Computed values

* amorphous InGaZnO4 of low density (5.24 g/cm³), O atom (bonded to 2 Ga and 1 Zn; 3.64 Å from the defect) at interstitial H (charge +1; as a hydroxyl; nearest metals Ga at 2.3 Å, Zn at 2.6 Å, Zn at 2.8 Å, Ga at 3.3 Å and In at 3.5 Å): r²SCAN (remark: not checked against measurements; a learned potential made the glass; without the cell's charged background, about 0.2 eV higher per unit of positive charge; with the core hole its sign may differ) initial-state O 1s binding-energy shift (relative to its element's mean in the defect-free film) 0.07 eV, initial-state O 1s binding-energy shift (relative to the same atom without the defect) 0.01 eV